{"compound": "O3RuTl", "space_group": "R-3", "method": "HSE06", "calculated least direct gap [eV]": 1.39}
{"compound": "LuAg3Br6", "space_group": "R-3", "method": "r2SCAN+rVV10", "calculated least direct gap [eV]": 3.14}
{"compound": "BeMnAlBO6", "space_group": "P21/c", "method": "HSE06", "calculated least direct gap [eV]": 3.18, "density [g/cm³]": 4.19, "energy above competing phases [meV/atom]": 72}
{"compound": "Ba2GeP4Si", "space_group": "Fddd", "method": "r2SCAN", "calculated least direct gap [eV]": 1.17}
{"compound": "Li2RuNbO6", "space_group": "R3", "method": "HSE06", "calculated least direct gap [eV]": 2.46}
{"compound": "CO2PScTh2", "space_group": "R3m", "method": "HSE06", "calculated least direct gap [eV]": 1.50}
{"compound": "Fr6Te2S", "space_group": "P-62m", "method": "HSE06", "calculated least direct gap [eV]": 1.88}
{"compound": "Fe2MnNi3O8", "space_group": "Imma", "method": "HSE06", "calculated least direct gap [eV]": 2.76, "density [g/cm³]": 5.49, "energy above competing phases [meV/atom]": 12}
{"compound": "Ba4CoS5", "space_group": "Pca21", "method": "r2SCAN", "calculated least direct gap [eV]": 0.93}
{"compound": "Cr2O9W2", "space_group": "C2/c", "method": "HSE06", "calculated least direct gap [eV]": 1.68}
{"compound": "Ca2RuO5", "space_group": "P212121", "method": "HSE06", "calculated least direct gap [eV]": 1.85, "density [g/cm³]": 4.35}
{"compound": "CdCs6Ge8", "space_group": "Fmm2", "method": "HSE06", "calculated least direct gap [eV]": 1.67, "density [g/cm³]": 4.28}
{"compound": "MgO2S", "space_group": "P-1", "method": "r2SCAN+rVV10", "calculated least direct gap [eV]": 2.09}
{"compound": "CuSc3O5", "space_group": "P21/m", "method": "r2SCAN", "calculated least direct gap [eV]": 2.61}
{"compound": "Sc2TaS5", "space_group": "P-1", "method": "r2SCAN+rVV10", "calculated least direct gap [eV]": 0.16}
{"compound": "Mn3Te2Cl4", "space_group": "P21/c", "method": "HSE06", "calculated least direct gap [eV]": 1.36}
{"compound": "Ni2O5W", "space_group": "P-1", "method": "r2SCAN+rVV10", "calculated least direct gap [eV]": 1.29}
{"compound": "As2Se5Zr", "space_group": "P-1", "method": "r2SCAN+rVV10", "calculated least direct gap [eV]": 0.61}
{"compound": "Cs2Se", "space_group": "Fm-3m", "method": "HSE06", "calculated least direct gap [eV]": 3.17}
{"compound": "ZrOSe", "space_group": "R-3m", "method": "HSE06", "calculated least direct gap [eV]": 2.32, "calculated band gap with spin-orbit coupling [eV]": 1.95}
{"compound": "Ag2Nb2S5", "space_group": "Pnma", "method": "r2SCAN+rVV10", "calculated least direct gap [eV]": 0.61}
{"compound": "Ag2BGaO4", "space_group": "Pmn21", "method": "r2SCAN", "calculated least direct gap [eV]": 1.12}
{"compound": "CsClO4", "space_group": "I41/amd", "method": "HSE06", "calculated least direct gap [eV]": 7.70}
{"compound": "MoSe3Y", "space_group": "C2/m", "method": "r2SCAN+rVV10", "calculated least direct gap [eV]": 0.79}